With HSE06, we obtain for N diffusing interstitially in zinc-blende GaAs (F-43m, No. 216) (path: the lowest for long-range travel, charge 0) (remark: the same calculation in r2SCAN missed its lab check) a lowest principal value of the migration dipole tensor, P_saddle − ⟨P_ground⟩ with the ground state averaged over its orientations (positive when it dilates the lattice) of -2.5 eV, a middle eigenvalue of ΔP = P_saddle − ⟨P_ground state⟩, with ⟨ ⟩ the average over orientations (positive for lattice expansion) of -0.8 eV and a max. principal value of the migration dipole tensor, transition state minus orientational average of the ground state (> 0 for expansion) of 6.0 eV.